DFT results

According to DD-r2SCAN, a Ta dopant on a Ga site (Ta_Ga) in zinc-blende gallium phosphide (F-43m) (ground-state configuration in each charge state) (remark: not checked against measurements) has a (+1/0) CTL above the VBM of 0.77 eV, a rate of change with pressure of ET − EV for the (+1/0) level of -8 meV/GPa and a rate of change with pressure of EC − ET for the (+1/0) level of -10 meV/GPa.